Computed values

compound; symmetry; system; functional; remark; result
an extra Nb atom in amorphous ZrB2; -; relaxed from the largest voids, mean over sites; r2SCAN meta-GGA; "this method missed its lab check; a learned potential made the glass; single hops understate the barrier to diffusion"; "lowest hopping barrier (single jump) 1.92 eV; solution energy at the transition state of the lowest-barrier hop (bulk Nb reference) 2.14 eV"
amorphous In-Ga-Zn oxide (In:Ga:Zn = 3:2:1); -; "In atom (bonded to 6 O; 3.66 Å from the defect) at an O vacancy holding one H (charge -1; as H on metal; the missing O was bonded to 1 In, 2 Ga and 1 Zn; nearest metals Ga at 1.8 Å, In at 1.9 Å, Ga at 2.3 Å, Zn at 2.3 Å and Ga at 3.5 Å)"; LAK on r²SCAN geometries; "such values missed their lab check, which had only other elements; a learned potential made the glass; metals trap two of the electrons, and in HSE06 such forms are almost never as stable as charge +1"; ¹¹⁵In C_Q -117 MHz
SiO2 on Si0.5Ge0.5(001) with the in-plane lattice parameter of the Si0.5Ge0.5 fixed to that of Si; -; Si dangling bond (backed by two Si and one Ge, a centre of the Pb family) with added H near the interface, 0.9 Å into the Si0.5Ge0.5 from interface 1; HSE06 hybrid DFT; "one site in one model; shallow levels aren't counted; a lower structure may be missing"; thermodynamically stable charge state for all Fermi levels in the Si0.5Ge0.5 gap 0.00 e
4H-SiC; -; S(C)-S(C) pair, 4H polytype, charge +1, spin 1/2, on the hexagonal site of C and the quasi-cubic site of C, about Cs symmetry, nucleus: S with 4 Si at 2.17 to 2.55 Å, part of the defect, 3.36 Å from the atom with the most spin; HSE06 hybrid DFT; the isotropic part lacks core polarization; "isotropic ³³S hyperfine constant 4.57 MHz; dipolar part T of the ³³S hyperfine tensor (A∥ = A_iso + 2T) 0.10 MHz"
monatomic hydrogen adsorbed on the (110) facet of RhAl terminated by both Al and Rh after uptake of 9.9 fluorine adatoms per square nanometer; -; 1.01 nm² cell; rev-vdW-DF2; "the surface itself rearranges; the layer has a lower arrangement that the search missed; the search may have missed a lower arrangement of the layer; may include a further rebuilding of the surface"; "nearest surface Rh distance from adsorbate H 1.62 angstrom; nearest surface Al distance from adsorbate H 2.02 angstrom"
cubic BN; -; Si(B), charge 0, spin 1/2, about C3v symmetry, nucleus: N with 4 B at 1.55 to 1.57 Å, 3.94 Å from the atom with the most spin, mean of 3 alike; HSE06 hybrid DFT; "this charge is never the stable one; the cell is far too small for this state"; "¹⁴N Fermi contact hyperfine constant 16.6 MHz; ¹⁴N anisotropic hyperfine constant b (A∥ = a + 2b) 0.01 MHz; CQ(¹⁴N) -0.16 MHz; quadrupole asymmetry parameter 0.58; spin-up minus spin-down electron count in the atom's Voronoi cell 0.005 electrons; integrated s spin density inside the atomic PAW sphere 0.005 electrons"
amorphous Ga-Zn-O with Ga:Zn = 2:1; -; "O atom (neighbours Ga at 1.83 Å (which has 4 O), Ga at 1.88 Å (5 O), Ga at 1.91 Å (4 O); 3.2 Å from the defect) at an O vacancy (charge 0; the missing O was bonded to 2 Ga and 1 Zn; nearest metals Ga at 1.5 Å, Ga at 1.6 Å, Zn at 3.3 Å, Ga at 3.3 Å and Ga at 3.5 Å), 1 eV broadening, energy scale calibrated to ZnO's measured peak"; r²SCAN with half a core hole; "such values missed their lab check; a learned potential made the glass"; "onset energy of the oxygen K-edge NEXAFS spectrum at the 0.25 Mb level 532.92 eV; absorption-weighted mean photon energy ⟨E⟩ at the O K edge from 528 to 548 eV 539.72 eV; energy of the 1st of 3 peaks in the oxygen K-edge X-ray absorption spectrum 535.2 eV; hν at the 2nd of 3 O K-edge absorption maxima 538.4 eV; O K-edge absorption peak energy (3rd of 3 peaks) 540.2 eV"
Si on the Cu site at the metastable θ-CuAl2(001) (Al-terminated)‖WC-type TaN(0001) (N-terminated) coincidence interface; -; most stable site, one solute atom per 1.08 nm², matched at 3:15 surface cells, rotated by 15°, TaN strained by 0.1% and -3.7%; r2SCAN meta-GGA; "an idealized interface, with no sites tried inside the TaN; the clean interface may be only metastable; a lower structure may exist"; "closest Si-Cu separation at the solute atom 2.30 angstrom; closest Si-Al separation at the solute atom 2.55 angstrom; Bader charge on the Si solute atom -1.65 e; silicon solute atomic volume from Voronoi analysis 14.2 Å^3"
COOH on CH2CHCH2-precovered Rh(211) (2.8 CH2CHCH2/nm²); -; 1.07 nm² cell; rev-vdW-DF2; -; "net adsorbate charge (Bader partitioning of the electron density) -0.33 e; work function shift upon adsorption 0.19 eV; highest harmonic wavenumber of the adsorbate 3449 cm⁻¹"
the reaction SiCl4* → SiCl3* + Cl* on Mo(111); -; -; r²SCAN+rVV10//rev-vdW-DF2; "the same calculation in rev-vdW-DF2 missed its lab check; it probably has a faster way to split; no saddle, as the path falls straight to the products; a reactant or product has no intact minimum; further bonds break past the saddle"; apparent barrier along the proposed path, referenced to the gas-phase reactant -0.83 eV
α-cristobalite SiO2(101) slab with 4.9 single Si–OH groups per square nanometer of surface; -; "reaction O-InMe2* + MeOH → O-InMe(OMe)* + CH4 (co-reactant's ligand exchange; following O-H* + InMe3 → O-InMe2* + CH4; the grafted In is bonded to one O and one OH of the surface), 1.63 nm² cell"; HSE06-D3(BJ)//r²SCAN+rVV10 with a ωB97M-V cluster correction; not checked against measurements; "E_ads before reaction (negative = bound) -0.85 eV; final-state energy with the by-product desorbed, referenced to the isolated reactants -0.90 eV; energy of reaction with all products still adsorbed, relative to the isolated reactants -1.02 eV; energy change on desorption of the product molecule (adsorbed → gas) 0.12 eV"
a rearranged form of fluorinated α-Al2O3(1-102), with terminal F and bridging F, after adsorbing 4.9 HF per nm²; -; 1.22 nm² cell; r²SCAN+rVV10; a rebuilt layer, which a real surface needn't reach; "average Bader charge, before surface modification, on surface O atoms that receive 1 added H -1.71 e; Q_Bader (mean, after modification) of surface O bonded to 1 added H -1.48 e; ⟨d(O–Al)⟩ of the intact back bonds before modification for surface O bonded to 1 of the added H atoms 1.767 angstrom; mean bond distance from surface O carrying 1 added H to its back-bonded Al neighbours, intact bonds, after modification 1.923 angstrom"
amorphous In-Ga-Zn oxide (In:Ga:Zn = 2:3:1); -; "O atom (bonded to 1 In and 2 Ga; 3.61 Å from the defect) at an O vacancy holding one H (charge -1; as H on metal; the missing O was bonded to 2 In and 2 Ga; nearest metals Ga at 1.8 Å, In at 2.4 Å, Ga at 2.5 Å, In at 3.1 Å and In at 3.3 Å)"; HSE06 on r²SCAN geometries; "such values missed their lab check; a learned potential made the glass; it may ionize in a larger cell; metals trap two of the electrons, and in HSE06 such forms are almost never as stable as charge +1"; C_Q (e²qQ/h) of ¹⁷O 5.67 MHz
baddeleyite (ZrO2); -; N(O)-Sr(Zr) pair, charge +2, spin 1/2, on the O site with 3 Zr at a mean 2.09 Å, about C1 symmetry, nucleus: O with 1 N at 1.34 Å and 3 Zr at 2.29 to 2.61 Å, 1.34 Å from the atom with the most spin; r²SCAN on HSE06 geometries; in a test radical the isotropic part was over 25% off the all-electron value; "isotropic ¹⁷O HFCC -31.9 MHz; A_dip(¹⁷O) (A∥ = A_iso + 2A_dip) -32.8 MHz"
gaseous CuCp(N2); -; name: (cyclopentadienyl)(dinitrogen)copper; binary-encounter-Bethe (BEB) theory on G0W0 levels//ωB97X-D3(BJ); not checked against measurements; "peak electron-impact total ionization cross section (TICS) 18.7 Å²; E(σ_max) for electron-impact ionization 85 eV"
organosilicate glass (SiCOH) with CH2 as a quarter of its bridges (modelled as Si32C16O48H32); -; reaction Si-C + CH3OH → Si-OCH3 + H-C of one molecule with one Si-C bond, at one 1.86 Å bond picked as typical, with the attacked Si bonded to 2 O and 2 C, and the leaving C to 2 H and 2 Si at angles of 108°, 110° and 118° to the bond; PBE0-D3(BJ) on r²SCAN+rVV10 geometries; "not checked against measurements; the glass is a bond-switching model"; energy of the unreacted molecule adjacent to the bond vs. the isolated molecule and guest-free glass -0.63 eV
oxygen vacancy (V_O) in the vicinity of the β-Ga2O3(-201)/amorphous SiO2 interface; -; 3.0 Å into the β-Ga2O3 from interface 2, at a site bonded to 4 Ga, Fermi level at the VBM of β-Ga2O3, against O2 molecules; HISS; "one site in one model; includes a wider rearrangement of the stack; not converged with the cell's size; not checked against measurements"; formation energy (q = +2) -2.51 eV
HfO2; P42/nmc; vanadium (V, which isn't a vacancy) on Hf's site; HSE06 hybrid DFT; "less sure for a partly filled d or f shell; the host's gap may be too narrow; this method missed its lab check"; "(2-/-) defect level above the top of the valence band 4.81 eV; (2-/-) defect level below the bottom of the conduction band 1.53 eV"
(CH3)2NNH2* → CH3N(CH2)NH2* + H* on Ru(0001) with 0.6 p-cymene molecules per nm² preadsorbed; -; 1.59 nm² cell, cymene: p-cymene; optB88-vdW//rev-vdW-DF2; the same calculation in rev-vdW-DF2 missed its lab check on clean surfaces' barriers; activation energy from the adsorbed reactant 0.71 eV
nitrogen vacancy near the Si3N4/Si(111) interface; -; 4.5 Å into the amorphous Si3N4 from interface 1, at a site bonded to 3 Si; HISS; "one site in one model; the same calculation in HSE06 missed its lab check"; thermodynamic charge-state transition energy (+1/-1) from the top of the silicon valence band 0.13 eV
wurtzite GaN; -; Li(Ga)-Mg(Ga) pair, net spin 1 μB at charge -2 and 0 μB at charge -3; DD-r²SCAN; "the pair isn't bound at some charges; such values missed their lab check"; "PL FWHM (0 K, electron capture, initial charge -2) 0.48 eV; spectral width of the emission at T = 0 K (h⁺ capture, initial q = -3) 0.43 eV"
sphalerite-type CdTe; -; P(Te)-H(i) pair, charge 0, C3v symmetry, local vibrational mode: the highest of 4, mainly a stretch of P-H; r2SCAN meta-GGA; the structure may be metastable in r2SCAN; "1D anharmonic fundamental frequency along this mode 2188 cm⁻¹; anharmonic first-overtone frequency 4285 cm⁻¹; ν_anh(0→1) with D replacing H 1590 cm⁻¹; anharmonic isotopic frequency ratio ν_H/νD 1.376; relative anharmonic shift from the harmonic wavenumber -4.3 %"
a-InGaZnO (In:Ga:Zn = 1:3:6); -; "O atom (bonded to 2 Ga and 1 Zn; 3.39 Å from the defect) at interstitial H (charge +1; as a hydroxyl; nearest metals Ga at 2.5 Å, Zn at 2.6 Å, In at 3.0 Å, Zn at 3.0 Å and Zn at 3.1 Å)"; HSE06 on r²SCAN geometries; "such values missed their lab check; a learned potential made the glass"; C_Q (e²qQ/h) of ¹⁷O 5.57 MHz
oxygen vacancy near the Al2O3/Si(001) interface; -; 6.7 Å into the amorphous Al2O3 from interface 2, the lower (001) face of Si against Al2O3, at a site bonded to 3 Al, Fermi level at the VBM of Si, against O2 molecules; r2SCAN meta-GGA; "one site in one model; a lower structure may be missing; not checked against measurements"; formation energy (q = +2) 5.35 eV